Relaxed structures from a DFT study of an ordered monolayer of the carboxylic acid C11H5F17O2 (R-COOH → RCOO* + H*, R = 1H,1H,2H,2H-perfluorodecyl, H* on a surface anion) on bare rutile GeO2(110)

They can include metastable forms, forms that only their symmetry keeps from distorting, and reference structures, such as a clean host or a free molecule. Many lattices were held, and may come from another functional. Learned potentials proposed many of the starting structures, and made any amorphous part.

A slab (22 C, 34 F, 24 Ge, 10 H and 52 O atoms), relaxed in rev-vdW-DF2 with the first 36 atoms held:
142
Lattice="6.9763 5.0413 0 -3.643 5.0413 0 0 0 48" pbc="T T F"
O 0.502 4.201 1
O 2.828 5.882 1
O 5.153 7.562 1
Ge -0.66 3.361 2.066
Ge 1.665 5.041 2.066
Ge 3.99 6.722 2.066
O 0.484 1.776 2.162
O 2.809 3.457 2.162
O -1.805 4.944 2.163
O 5.135 5.137 2.162
O 0.52 6.625 2.163
O 2.846 8.305 2.163
Ge 2.324 1.68 2.459
Ge 4.649 3.361 2.459
Ge 6.975 5.041 2.459
O 0.502 4.2 3.44
O 2.827 5.881 3.44
O 5.153 7.561 3.44
O 2.323 1.68 4.256
O 4.649 3.361 4.256
O 6.974 5.041 4.256
Ge 0.502 4.2 5.282
Ge 2.827 5.881 5.282
Ge 5.152 7.561 5.282
O 0.053 2.372 5.391
O 2.378 4.053 5.391
O -1.375 4.349 5.39
O 4.704 5.733 5.391
O 0.95 6.029 5.39
O 3.276 7.71 5.39
Ge 1.161 0.84 5.512
Ge 3.486 2.52 5.512
Ge 5.811 4.201 5.512
O 2.323 1.68 6.677
O 4.649 3.36 6.677
O 6.974 5.041 6.677
O 0.492 4.204 7.298
O 2.826 5.891 7.301
O 5.149 7.569 7.311
Ge -0.67 3.358 8.521
Ge 1.664 5.045 8.504
Ge 3.994 6.728 8.533
Ge 2.319 1.685 8.629
O 0.451 1.817 8.58
Ge 4.649 3.369 8.621
O 2.773 3.499 8.565
O -1.782 4.909 8.601
Ge 6.967 5.042 8.638
O 5.107 5.188 8.552
O 0.543 6.585 8.586
O 2.879 8.269 8.573
O -1.814 2.517 9.807
O 0.494 4.188 9.754
O 2.838 5.88 9.767
O 2.299 1.707 10.548
O 4.651 3.405 10.482
O 6.937 5.05 10.543
Ge 0.503 4.226 11.638
O 0.937 6.04 11.617
Ge 1.132 0.842 11.735
Ge 3.525 2.57 11.74
O 2.356 4.056 11.65
Ge 2.806 5.891 11.68
O 0.052 2.416 11.84
Ge 5.769 4.184 11.839
O -1.36 4.367 11.751
O 4.672 5.762 11.829
Ge 5.136 7.577 11.757
O 3.269 7.701 11.751
O 2.318 1.699 13.038
O -3.628 5.05 12.992
O 0.978 8.377 12.97
H -0.841 6.08 13.587
O -1.98 2.762 13.688
O 0.678 4.427 13.676
O 2.618 5.656 13.678
H -0.335 0.646 13.841
C 1.767 4.871 14.218
C -1.395 2.382 14.766
O -0.622 1.39 14.893
H 4.115 4.018 14.955
C 2.074 4.365 15.611
H 1.648 3.351 15.678
H -1.09 4.173 15.822
C 3.587 4.36 15.863
H 4.231 8.615 15.917
C -1.692 3.257 15.967
H 3.952 5.369 16.095
H 1.534 4.991 16.345
F 0.088 7.153 16.641
C 4.057 3.426 16.955
F 1.796 8.517 16.997
H -0.365 2.098 17.242
C -1.348 2.589 17.295
H 4.889 6.853 17.545
F -0.276 4.479 18.276
C -1.315 3.578 18.443
C 3.485 3.718 18.396
F 2.308 3.038 18.52
F -2.474 4.324 18.492
F 3.204 5.064 18.479
F 1.22 7.112 19.413
F 5.519 4.209 19.485
C 4.448 3.367 19.578
F -0.085 1.972 19.665
C -1.142 2.835 19.806
F 4.696 7.136 19.994
F 0.297 4.357 20.913
C 3.858 3.518 21.025
F 2.682 2.838 21.119
C -0.894 3.712 21.078
F -1.89 4.641 21.17
F 3.624 4.846 21.247
F 2.476 8.209 21.778
C 1.18 8.001 22.142
F 0.966 6.658 22.24
F 0.081 1.887 22.267
C -0.849 2.878 22.415
F 4.901 7.355 22.602
F 0.707 4.304 23.53
C 4.607 3.612 23.553
F 5.273 4.803 23.576
C -0.502 3.703 23.705
F 3.278 3.845 23.744
F -1.463 4.662 23.864
F 2.624 7.126 24.382
C 1.473 7.766 24.742
F 0.526 1.869 24.838
C -0.419 2.838 25.018
F 0.516 6.838 25.026
F 5.346 7.286 25.233
F 2.879 9.315 25.927
C 1.766 8.561 26.056
F 1.233 4.127 26.168
C -0.033 3.638 26.309
F 4.363 4.322 26.364
F -0.9 4.678 26.481
F 1.958 7.683 27.064
F 0.777 1.732 27.54
C -0.056 2.793 27.628
F -1.303 2.352 27.904
F 0.356 3.584 28.643

A slab (22 C, 34 F, 24 Ge, 10 H and 52 O atoms), relaxed in rev-vdW-DF2 with the first 36 atoms held:
142
Lattice="6.9763 5.0413 0 -3.643 5.0413 0 0 0 48" pbc="T T F"
O 0.502 4.201 1
O 2.828 5.882 1
O 5.153 7.562 1
Ge -0.66 3.361 2.066
Ge 1.665 5.041 2.066
Ge 3.99 6.722 2.066
O 0.484 1.776 2.162
O 2.809 3.457 2.162
O -1.805 4.944 2.163
O 5.135 5.137 2.162
O 0.52 6.625 2.163
O 2.846 8.305 2.163
Ge 2.324 1.68 2.459
Ge 4.649 3.361 2.459
Ge 6.975 5.041 2.459
O 0.502 4.2 3.44
O 2.827 5.881 3.44
O 5.153 7.561 3.44
O 2.323 1.68 4.256
O 4.649 3.361 4.256
O 6.974 5.041 4.256
Ge 0.502 4.2 5.282
Ge 2.827 5.881 5.282
Ge 5.152 7.561 5.282
O 0.053 2.372 5.391
O 2.378 4.053 5.391
O -1.375 4.349 5.39
O 4.704 5.733 5.391
O 0.95 6.029 5.39
O 3.276 7.71 5.39
Ge 1.161 0.84 5.512
Ge 3.486 2.52 5.512
Ge 5.811 4.201 5.512
O 2.323 1.68 6.677
O 4.649 3.36 6.677
O 6.974 5.041 6.677
O 0.498 4.2 7.28
O 2.842 5.894 7.297
O 5.137 7.552 7.297
Ge -0.676 3.351 8.466
Ge 1.678 5.052 8.466
Ge 2.325 1.683 8.645
O 0.454 1.82 8.578
O 2.77 3.5 8.554
O -1.775 4.904 8.581
O 5.107 5.182 8.595
O 0.547 6.576 8.557
Ge 3.989 6.722 8.551
O 2.878 8.267 8.597
Ge -0.001 0.002 8.66
Ge 4.642 3.357 8.651
O 0.501 4.199 9.71
O -1.794 2.541 9.772
O 2.798 5.86 9.774
O 2.336 1.698 10.541
O 4.607 3.336 10.517
O 0.019 0.02 10.57
Ge 0.504 4.201 11.507
O 4.704 5.74 11.631
O 3.277 7.715 11.62
Ge 2.83 5.89 11.707
Ge 5.138 7.557 11.698
Ge 1.197 0.868 11.799
O 0.047 2.424 11.847
O 2.325 4.073 11.844
Ge 5.767 4.173 11.788
O -1.327 4.33 11.838
O 0.948 5.974 11.839
Ge 3.499 2.533 11.909
O 2.31 1.669 13.018
O 4.676 3.381 13.004
O -3.621 5.037 12.984
O 3.029 6.044 13.662
O 4.905 7.387 13.675
H 0.097 0.176 13.999
C 3.975 6.694 14.235
H -1.236 6.379 14.447
O 0.317 0.529 15.482
O -1.183 6.333 15.495
C 4.007 6.625 15.736
H 3.933 5.565 16.027
H 2.767 8.433 15.95
C 1.313 1.007 16.069
H 4.985 7.003 16.061
H 1.899 6.911 16.304
C 2.865 7.431 16.395
H 1.133 3.445 16.68
H -0.405 2.851 17.352
C 1.251 1.431 17.516
C 0.682 2.862 17.504
H -1.379 6.462 17.941
C 3.224 7.599 17.859
F 4.378 8.377 17.955
H 0.601 0.761 18.088
F 5.463 4.442 18.163
F 3.517 6.376 18.409
F 0.437 4.958 18.483
C 0.976 3.704 18.727
F 1.045 7.495 18.767
C 2.153 8.288 18.755
F 2.334 3.875 18.87
F -0.802 2.615 19.895
C 0.424 3.192 20.102
C 2.621 8.578 20.232
F 3.513 9.614 20.177
F 1.273 2.225 20.561
F 4.444 4.987 20.721
F 3.256 7.476 20.718
F -0.729 5.155 20.767
C 5.121 3.921 21.237
C 0.269 4.322 21.181
F 1.446 5.018 21.229
F 0.624 7.904 21.354
F -1.234 3.102 22.567
C -0.079 3.833 22.632
F 6.499 5.358 22.557
C 5.65 4.295 22.673
F 0.932 3.038 23.076
F -1.249 5.837 23.194
F 3.876 5.779 23.248
F 2.697 8.268 23.166
C 4.533 4.675 23.708
C -0.287 4.999 23.669
F 3.647 3.641 23.809
F 0.89 5.687 23.784
F -1.971 3.976 25.016
C -0.723 4.529 25.103
C 5.077 4.982 25.147
F 6.012 5.976 25.074
F 0.149 3.582 25.55
F 2.184 1.705 25.665
F 2.014 8.899 25.653
F 3.4 6.582 25.792
C 3.997 5.438 26.181
C -0.768 5.682 26.165
F 3.059 4.481 26.348
F 0.509 6.076 26.442
F -2.761 5.066 27.369
F 4.613 5.654 27.366
C -1.44 5.293 27.524
F -0.862 4.189 28.047
F -1.28 6.322 28.387

A slab (22 C, 34 F, 24 Ge, 10 H and 52 O atoms), relaxed in rev-vdW-DF2 with the first 36 atoms held:
142
Lattice="6.9763 5.0413 0 -3.643 5.0413 0 0 0 48" pbc="T T F"
O 0.502 4.201 1
O 2.828 5.882 1
O 5.153 7.562 1
Ge -0.66 3.361 2.066
Ge 1.665 5.041 2.066
Ge 3.99 6.722 2.066
O 0.484 1.776 2.162
O 2.809 3.457 2.162
O -1.805 4.944 2.163
O 5.135 5.137 2.162
O 0.52 6.625 2.163
O 2.846 8.305 2.163
Ge 2.324 1.68 2.459
Ge 4.649 3.361 2.459
Ge 6.975 5.041 2.459
O 0.502 4.2 3.44
O 2.827 5.881 3.44
O 5.153 7.561 3.44
O 2.323 1.68 4.256
O 4.649 3.361 4.256
O 6.974 5.041 4.256
Ge 0.502 4.2 5.282
Ge 2.827 5.881 5.282
Ge 5.152 7.561 5.282
O 0.053 2.372 5.391
O 2.378 4.053 5.391
O -1.375 4.349 5.39
O 4.704 5.733 5.391
O 0.95 6.029 5.39
O 3.276 7.71 5.39
Ge 1.161 0.84 5.512
Ge 3.486 2.52 5.512
Ge 5.811 4.201 5.512
O 2.323 1.68 6.677
O 4.649 3.36 6.677
O 6.974 5.041 6.677
O 0.49 4.206 7.298
O 2.824 5.894 7.3
O 5.146 7.572 7.31
Ge -0.674 3.36 8.521
Ge 1.663 5.048 8.501
O 5.106 5.19 8.546
Ge 3.993 6.73 8.533
Ge 2.316 1.689 8.63
O 0.449 1.819 8.578
Ge 4.647 3.372 8.623
O 2.771 3.502 8.562
O -1.784 4.911 8.605
Ge 6.964 5.045 8.64
O 0.541 6.588 8.589
O 2.877 8.271 8.577
O -1.816 2.516 9.808
O 0.494 4.189 9.751
O 2.841 5.879 9.765
O 2.292 1.718 10.548
O 4.642 3.419 10.486
O 6.926 5.058 10.543
Ge 0.493 4.24 11.63
O 0.938 6.056 11.595
Ge 1.123 0.85 11.73
Ge 3.519 2.58 11.749
O 2.346 4.064 11.662
O -1.372 4.372 11.739
Ge 2.804 5.896 11.674
O 0.046 2.425 11.846
Ge 5.76 4.186 11.846
O 4.666 5.77 11.843
Ge 5.132 7.584 11.765
O 3.264 7.705 11.759
O 2.313 1.693 13.039
O 4.61 3.346 12.982
O -3.628 5.048 12.987
O 0.617 4.492 13.628
H -0.837 6.054 13.556
O -1.97 2.771 13.713
O 2.599 5.661 13.696
H -0.347 0.621 13.84
C 1.691 4.935 14.211
C -1.415 2.344 14.79
O -0.663 1.335 14.906
H 1.538 3.401 15.593
C 1.811 4.47 15.635
H 3.999 4.534 15.593
H -1.342 4.189 15.822
C -1.725 3.172 16.023
H 4.156 8.325 16.092
H 1.015 4.957 16.224
C 3.172 4.651 16.31
H 3.252 5.645 16.778
F -0.012 7.402 16.782
H -0.071 2.318 17.16
C -1.125 2.592 17.304
C 3.307 3.577 17.378
H 5.328 6.712 17.6
F 5.523 4.248 17.856
F 2.102 3.389 18.02
F -0.381 4.662 18.234
C -1.203 3.568 18.459
C 4.356 3.883 18.481
F -2.483 4.067 18.583
F 1.818 6.863 18.802
F 3.888 4.957 19.184
C 1.01 7.746 19.47
F 0.33 2.182 19.649
C -0.811 2.918 19.826
F -0.159 7.117 19.768
F 5.157 7.093 20.154
F 2.554 9.212 20.553
F 0.651 4.497 20.825
C 1.761 8.131 20.817
C -0.571 3.913 21.015
F -1.534 4.881 20.993
F 2.554 7.071 21.146
F 3.712 4.463 21.809
C 4.512 3.391 22.076
F 0.085 7.344 22.322
F 0.246 2.149 22.389
C -0.605 3.219 22.425
F -1.876 2.776 22.648
F 6.292 4.626 23.116
F 1.068 4.606 23.401
C 1.702 8.722 23.384
C -0.193 4.138 23.628
F -1.063 5.191 23.69
F 2.323 7.567 23.763
F 4.048 5.449 24.323
C 4.489 4.188 24.593
F 3.412 3.366 24.767
F 0.759 2.452 25.026
C -0.205 3.419 25.025
F -1.42 2.827 25.217
F 6.427 4.904 25.833
F 1.055 5.258 25.946
C 5.259 4.235 25.957
C 0.046 4.386 26.237
F 1.87 8.032 26.412
F -1.093 5.097 26.472
F 4.484 4.876 26.861
F 1.678 3.131 27.483
C 0.434 3.649 27.562
F -0.443 2.653 27.826
F 0.403 4.538 28.578

A slab (24 Ge and 48 O atoms), relaxed in rev-vdW-DF2 with the first 36 atoms held:
72
Lattice="6.9763 5.0413 0 -3.643 5.0413 0 0 0 48" pbc="T T F"
O 0.502 4.201 1
O 2.828 5.882 1
O 5.153 7.562 1
Ge -0.66 3.361 2.066
Ge 1.665 5.041 2.066
Ge 3.99 6.722 2.066
O 0.484 1.776 2.162
O 2.809 3.457 2.162
O -1.805 4.944 2.163
O 5.135 5.137 2.162
O 0.52 6.625 2.163
O 2.846 8.305 2.163
Ge 2.324 1.68 2.459
Ge 4.649 3.361 2.459
Ge 6.975 5.041 2.459
O 0.502 4.2 3.44
O 2.827 5.881 3.44
O 5.153 7.561 3.44
O 2.323 1.68 4.256
O 4.649 3.361 4.256
O 6.974 5.041 4.256
Ge 0.502 4.2 5.282
Ge 2.827 5.881 5.282
Ge 5.152 7.561 5.282
O 0.053 2.372 5.391
O 2.378 4.053 5.391
O -1.375 4.349 5.39
O 4.704 5.733 5.391
O 0.95 6.029 5.39
O 3.276 7.71 5.39
Ge 1.161 0.84 5.512
Ge 3.486 2.52 5.512
Ge 5.811 4.201 5.512
O 2.323 1.68 6.677
O 4.649 3.36 6.677
O 6.974 5.041 6.677
O 0.501 4.201 7.281
O 2.827 5.881 7.281
O 5.152 7.562 7.281
Ge -0.661 3.36 8.456
Ge 1.664 5.041 8.456
Ge 3.99 6.721 8.456
O 0.447 1.826 8.575
O 2.773 3.507 8.574
O -1.77 4.894 8.576
O 5.098 5.187 8.574
O 0.556 6.574 8.576
O 2.881 8.255 8.576
Ge 2.323 1.68 8.695
Ge 4.648 3.36 8.696
Ge 6.974 5.041 8.696
O 0.502 4.2 9.734
O 2.828 5.88 9.734
O 5.153 7.56 9.734
O 2.322 1.681 10.562
O 4.648 3.361 10.562
O 6.974 5.042 10.562
Ge 0.502 4.201 11.548
Ge 2.827 5.881 11.547
Ge 5.152 7.562 11.547
O 0.017 2.422 11.864
O 2.343 4.102 11.862
O -1.34 4.301 11.858
O 4.669 5.783 11.862
O 0.986 5.981 11.859
O 3.311 7.661 11.859
Ge 1.16 0.841 11.954
Ge 3.486 2.521 11.952
Ge 5.812 4.202 11.955
O 2.325 1.679 13.043
O 4.648 3.361 13.044
O 3.333 10.081 13.045

A slab (11 C, 17 F, 16 Ge, 5 H and 34 O atoms), relaxed in rev-vdW-DF2 with the first 24 atoms held:
83
Lattice="4.6508 3.3609 0 -3.643 5.0413 0 0 0 48" pbc="T T F"
O 0.502 4.201 1
O 2.828 5.882 1
Ge -0.661 3.361 2.066
Ge 1.665 5.041 2.066
O 0.484 1.776 2.162
O 2.809 3.457 2.162
O -1.805 4.944 2.163
O 0.52 6.625 2.163
Ge 2.324 1.68 2.459
Ge 4.649 3.361 2.459
O 0.502 4.2 3.44
O 2.827 5.881 3.44
O 2.323 1.68 4.256
O 4.649 3.361 4.256
Ge 0.501 4.2 5.282
Ge 2.827 5.881 5.282
O 0.053 2.372 5.391
O 2.378 4.053 5.391
O -1.375 4.349 5.39
O 0.95 6.029 5.39
Ge 1.161 0.84 5.512
Ge 3.486 2.52 5.512
O 2.323 1.68 6.677
O 4.649 3.36 6.677
O -1.82 2.524 7.303
O 0.497 4.197 7.297
Ge -0.661 3.361 8.525
Ge 1.664 5.04 8.503
O 0.459 1.82 8.588
Ge 4.646 3.358 8.617
O 2.774 3.495 8.564
O -1.772 4.907 8.586
O 0.545 6.58 8.563
Ge 2.326 1.683 8.652
O 0.516 4.215 9.762
O 2.81 5.868 9.776
O 0.987 8.385 10.482
O -1.295 6.735 10.578
O 0.068 2.374 11.634
O -1.369 4.346 11.638
Ge -1.816 2.521 11.695
Ge 0.495 4.191 11.659
Ge -2.515 5.849 11.748
Ge 3.53 2.553 11.814
O 2.354 4.062 11.826
O 0.961 5.995 11.845
O -3.614 5.052 12.966
O 2.307 1.685 13.069
H -0.868 6.079 13.646
O -1.555 2.613 13.66
O 0.248 4.04 13.683
C -0.548 3.176 14.215
H 3.994 4.06 15.043
C -0.237 2.757 15.629
H 0.857 2.813 15.741
C -0.768 1.345 15.929
H 2.816 4.739 16.199
H -0.664 3.502 16.322
F 0.54 6.87 16.505
F -2.315 5.526 16.659
C 0.015 0.724 17.061
C 0.433 7.761 17.548
F 2.746 2.91 17.815
F 0.083 1.583 18.135
F 0.58 4.869 18.312
F -2.224 3.549 18.539
C 1.105 7.141 18.822
C 0.488 5.786 19.325
F -0.828 5.981 19.621
F 1.015 8.05 19.83
F 2.426 4.702 20.178
F 0.03 3.139 20.354
C 1.221 5.189 20.591
C 0.425 4.038 21.302
F 1.437 6.176 21.508
F 2.301 2.64 21.819
F -0.681 4.577 21.895
F -0.029 1.232 22.324
C 1.24 3.271 22.399
C 0.437 2.174 23.175
F 1.701 4.169 23.317
F -0.599 2.71 23.854
F 1.274 1.582 24.056

A slab (11 C, 17 F, 16 Ge, 5 H and 34 O atoms), relaxed in rev-vdW-DF2 with the first 24 atoms held:
83
Lattice="4.6508 3.3609 0 -3.643 5.0413 0 0 0 48" pbc="T T F"
O 0.502 4.201 1
O 2.828 5.882 1
Ge -0.661 3.361 2.066
Ge 1.665 5.041 2.066
O 0.484 1.776 2.162
O 2.809 3.457 2.162
O -1.805 4.944 2.163
O 0.52 6.625 2.163
Ge 2.324 1.68 2.459
Ge 4.649 3.361 2.459
O 0.502 4.2 3.44
O 2.827 5.881 3.44
O 2.323 1.68 4.256
O 4.649 3.361 4.256
Ge 0.501 4.2 5.282
Ge 2.827 5.881 5.282
O 0.053 2.372 5.391
O 2.378 4.053 5.391
O -1.375 4.349 5.39
O 0.95 6.029 5.39
Ge 1.161 0.84 5.512
Ge 3.486 2.52 5.512
O 2.323 1.68 6.677
O 4.649 3.36 6.677
O -1.812 2.512 7.302
O 0.506 4.186 7.296
Ge -0.657 3.354 8.523
Ge 1.667 5.035 8.502
O 0.549 6.573 8.545
O 0.462 1.813 8.601
O 2.78 3.49 8.583
O -1.767 4.9 8.569
Ge 1.01 8.389 8.617
Ge -1.311 6.714 8.651
O 0.511 4.218 9.761
O 2.802 5.88 9.776
O 1.024 8.338 10.483
O -1.268 6.695 10.573
O 0.066 2.348 11.58
Ge -1.808 2.506 11.694
Ge 0.508 4.166 11.655
O -1.343 4.336 11.705
O 2.37 4.045 11.797
Ge -2.5 5.834 11.753
Ge -0.09 7.564 11.811
O 0.969 5.968 11.873
O -3.616 5.057 12.964
O -1.311 6.707 13.062
H 1.859 2.356 13.586
O -1.571 2.585 13.66
O 0.394 3.782 13.698
C -0.535 3.065 14.235
H 3.979 3.976 15.104
C -0.352 2.697 15.687
H 0.715 2.806 15.935
C -0.861 1.27 15.971
H 2.708 4.639 16.17
H -0.894 3.439 16.299
F 0.416 6.829 16.606
F -2.441 5.509 16.835
C -0.133 0.685 17.16
C 0.286 7.723 17.643
F 2.592 2.87 17.885
F -0.146 1.568 18.218
F 0.402 4.842 18.429
F -2.39 3.515 18.67
C 0.937 7.113 18.932
C 0.31 5.764 19.438
F -1.006 5.968 19.728
F 0.834 8.033 19.93
F 2.239 4.676 20.306
F -0.159 3.119 20.474
C 1.033 5.168 20.71
C 0.231 4.021 21.42
F 1.246 6.159 21.624
F 2.095 2.615 21.948
F -0.879 4.563 22.004
F -0.264 1.237 22.457
C 1.037 3.256 22.524
C 0.224 2.17 23.305
F 1.503 4.155 23.439
F -0.797 2.72 23.994
F 1.06 1.564 24.178

A slab (11 C, 17 F, 16 Ge, 5 H and 34 O atoms), relaxed in rev-vdW-DF2 with the first 24 atoms held:
83
Lattice="-5.9684 3.3609 0 -4.6508 -3.3609 0 0 0 48" pbc="T T F"
O -6.474 -0.84 1
O -4.149 0.84 1
Ge -5.311 0 2.066
Ge -2.986 1.681 2.066
O -4.167 -1.585 2.162
O -8.781 -0.097 2.163
O -1.841 0.096 2.162
O -6.456 1.584 2.163
Ge -2.327 -1.681 2.459
Ge -0.002 0 2.459
O -6.474 -0.841 3.44
O -4.149 0.84 3.44
O -2.328 -1.681 4.256
O -0.002 0 4.256
Ge -6.475 -0.841 5.282
Ge -4.149 0.84 5.282
O -4.598 -0.989 5.391
O -8.351 -0.693 5.39
O -2.272 0.692 5.391
O -6.026 0.988 5.39
Ge -3.49 -2.521 5.512
Ge -1.165 -0.841 5.512
O -2.328 -1.681 6.677
O -0.002 -0.001 6.677
O -6.469 -0.852 7.3
O -4.151 0.844 7.301
Ge -5.312 -0.002 8.507
Ge -2.985 1.679 8.522
O -4.189 -1.543 8.581
O -8.745 -0.139 8.572
O -1.879 0.133 8.58
O -6.433 1.539 8.57
Ge -5.97 3.358 8.615
Ge -8.294 1.676 8.653
O -6.46 -0.834 9.771
O -4.17 0.839 9.769
O -5.967 3.349 10.481
O -8.287 1.664 10.577
O -2.276 0.68 11.636
Ge -6.475 -0.864 11.683
O -8.346 -0.691 11.668
Ge -4.148 0.855 11.671
Ge -3.534 -2.552 11.773
O -4.604 -0.958 11.814
O -6.021 0.952 11.831
Ge -7.089 2.537 11.789
O -4.655 -3.355 12.966
O -8.303 1.669 13.068
H -2.835 -1.036 13.607
O -6.713 -0.987 13.669
O -3.863 0.932 13.683
C -7.652 -1.641 14.238
H -9.346 0.041 15.121
C -7.805 -1.428 15.72
C -9.086 -0.594 15.984
H -6.912 -0.899 16.076
H -3.222 0.963 16.235
H -5.299 2.113 16.174
F -4.42 -1.362 16.597
F -7.828 1.195 16.914
C -8.85 0.294 17.185
C -4.121 -2.228 17.629
F -0.524 0.277 17.783
F -8.441 -0.471 18.257
F -5.546 0.285 18.431
F -2.926 -0.499 18.733
C -3.936 -1.392 18.947
C -5.201 -0.595 19.424
F -6.216 -1.481 19.613
F -3.58 -2.244 19.951
F -6.606 1.9 20.279
F -3.973 1.099 20.572
C -4.99 0.211 20.761
C -6.249 1.01 21.254
F -7.272 0.131 21.453
F -4.642 -0.672 21.742
F -1.729 0.139 22.173
F -5.032 2.718 22.408
C -6.031 1.809 22.587
C -1.313 -0.758 23.097
F -2.332 -1.59 23.395
F -5.675 0.942 23.579
F -0.958 -0.087 24.216

A slab (22 C, 34 F, 40 Ge, 10 H and 84 O atoms), relaxed in rev-vdW-DF2 with the first 60 atoms held:
190
Lattice="11.6271 8.4022 0 -3.643 5.0413 0 0 0 48" pbc="T T F"
O -1.823 2.521 1
O 0.502 4.201 1
O 2.828 5.882 1
O 5.153 7.562 1
O 7.479 9.242 1
Ge -0.66 3.361 2.066
Ge 1.665 5.041 2.066
Ge 3.99 6.722 2.066
Ge 6.316 8.402 2.066
Ge 8.641 10.083 2.066
O 0.484 1.776 2.162
O 2.81 3.457 2.162
O -1.805 4.944 2.163
O 5.135 5.137 2.162
O 0.52 6.625 2.163
O 7.46 6.818 2.162
O 2.846 8.305 2.163
O 9.786 8.498 2.162
O 5.171 9.986 2.163
O 7.497 11.666 2.163
Ge 2.324 1.68 2.459
Ge 4.649 3.361 2.459
Ge 6.975 5.041 2.459
Ge 9.3 6.722 2.459
Ge 11.625 8.402 2.459
O 0.502 4.2 3.44
O 2.827 5.881 3.44
O 5.153 7.561 3.44
O 7.478 9.242 3.44
O 9.804 10.922 3.44
O 2.323 1.68 4.256
O 4.649 3.361 4.256
O 6.974 5.041 4.256
O 9.299 6.722 4.256
O 11.625 8.402 4.256
Ge 0.501 4.2 5.282
Ge 2.827 5.881 5.282
Ge 5.152 7.561 5.282
Ge 7.478 9.242 5.282
Ge 9.803 10.922 5.282
O 0.053 2.372 5.391
O 2.378 4.053 5.391
O -1.375 4.349 5.39
O 4.704 5.733 5.391
O 0.95 6.029 5.39
O 7.029 7.413 5.391
O 3.276 7.71 5.39
O 9.355 9.094 5.391
O 5.601 9.39 5.39
O 7.926 11.07 5.39
Ge 1.161 0.84 5.512
Ge 3.486 2.52 5.512
Ge 5.811 4.201 5.512
Ge 8.137 5.881 5.512
Ge 10.462 7.562 5.512
O 2.323 1.68 6.677
O 4.649 3.36 6.677
O 6.974 5.041 6.677
O 9.3 6.721 6.677
O 11.625 8.402 6.677
O 0.503 4.2 7.277
O 2.843 5.891 7.289
O 5.149 7.558 7.308
O 7.483 9.244 7.303
O 9.788 10.91 7.293
Ge -0.677 3.349 8.47
O -1.767 4.899 8.546
Ge 1.676 5.049 8.455
Ge 3.998 6.727 8.535
Ge 6.316 8.402 8.508
Ge 8.636 10.079 8.534
Ge 2.319 1.675 8.649
O 0.454 1.827 8.55
O 2.778 3.5 8.578
Ge 6.979 5.043 8.622
O 5.099 5.173 8.594
O 0.551 6.582 8.571
O 7.433 6.862 8.569
O 2.868 8.259 8.59
O 9.753 8.537 8.601
O 5.206 9.947 8.563
O 7.523 11.623 8.597
Ge 0.005 0.004 8.652
Ge 4.643 3.356 8.656
Ge 9.298 6.72 8.661
O 0.504 4.207 9.71
O -1.799 2.538 9.771
O 2.797 5.866 9.753
O 5.169 7.578 9.785
O 7.457 9.23 9.77
O -3.593 5.073 10.515
O -1.333 6.698 10.528
O 3.359 10.087 10.486
O 0.976 8.369 10.582
O 5.638 11.743 10.584
Ge 0.5 4.194 11.51
O 4.697 5.714 11.613
Ge 2.838 5.876 11.646
O 3.275 7.694 11.648
O 9.352 9.087 11.636
O 7.931 11.064 11.639
Ge 5.152 7.546 11.711
Ge 7.495 9.246 11.666
Ge 9.804 10.917 11.702
Ge 6.879 12.641 11.748
O 0.057 2.423 11.827
O 2.342 4.069 11.816
O -1.317 4.326 11.848
O 0.964 5.977 11.846
O 7.027 7.439 11.84
Ge -0.225 7.51 11.814
Ge 2.209 9.258 11.753
Ge 4.454 10.889 11.828
O 5.632 9.361 11.873
Ge -2.478 5.877 11.956
O 2.342 1.693 13.04
O 4.629 3.39 13.047
O 3.303 10.054 12.97
O 7.947 13.411 13.001
O 9.292 6.756 13.059
O 3.043 6.011 13.624
O 4.952 7.292 13.702
H 1.397 7.833 13.708
O 7.73 9.459 13.693
O 9.636 10.749 13.659
H 6.087 11.194 13.699
C 4.066 6.526 14.212
C 8.743 10.036 14.233
H 2.645 4.663 15.533
H 5.134 5.431 15.628
C 4.263 6.113 15.651
H 9.848 9.14 15.749
C 8.972 9.815 15.708
F 1.709 7.331 15.819
H 7.254 8.482 15.81
F -0.078 5.449 15.905
F 6.386 11.069 16.059
H 4.572 6.983 16.247
H 9.308 10.762 16.161
C 3.066 5.378 16.256
C 7.809 9.175 16.464
C 1.983 6.319 16.738
F 4.685 9.257 16.756
C 6.854 10.197 17.036
F 1.203 1.467 17.143
H 3.387 4.813 17.141
C 0.625 5.61 17.066
H 8.196 8.604 17.316
F 0.904 4.369 17.578
C 5.605 9.552 17.732
F 3.409 2.66 17.827
F 2.416 6.968 17.878
F -1.823 4.557 17.997
F 7.505 10.984 17.965
C -0.258 6.364 18.116
C -1.762 5.91 18.164
F 6.256 4.982 18.283
F 8.354 6.63 18.312
F 5.997 8.375 18.314
F 10.874 8.455 18.771
C 4.902 10.42 18.83
F -0.861 2.261 18.853
F 0.295 6.171 19.35
C 3.517 9.853 19.299
C -0.379 1.154 19.488
C 1.186 1.236 19.526
F 3.671 8.526 19.554
F 1.538 2.512 19.862
F 4.333 5.946 19.914
F 5.713 10.508 19.924
F 8.43 9.029 19.97
F 4.806 3.862 20.498
F -2.004 5.422 20.489
F 6.749 6.826 20.528
C 6.573 5.475 20.596
F 8.814 11.073 20.692
C 5.042 5.174 20.791
C 10.589 9.465 20.908
C 9.055 9.768 20.92
F 10.758 8.204 21.394
F -0.431 1.954 21.745
F 2.369 4.53 21.74
F 3.611 10.037 21.677
F 2.531 6.723 21.8
F 8.549 9.438 22.126
C 4.526 5.456 22.243
C 2.969 5.574 22.357
F 5.063 6.628 22.695
F 4.927 4.439 23.054
F 2.624 5.568 23.661
